Calculated properties

r2SCAN+U gives monoclinic Co3F10 (P21, monoclinic) a bulk modulus K of 23 GPa.
DD-RSH-CAM with spin-orbit coupling gives rhombohedral YAl(BO3)2 (R-3, rhombohedral) a calculated DD-RSH-CAM minimum direct gap minus fundamental gap of 0.13 eV.
r²SCAN gives trigonal LiCo2Rh (P-3m1, trigonal) (remark: the magnetic order is undecided) a net magnetic moment μ of 1.0 μB/atom.
r2SCAN+rVV10 predicts that monoclinic Zr2S5 (P21/m, monoclinic) has a cell volume per atom of 22 Å3/atom.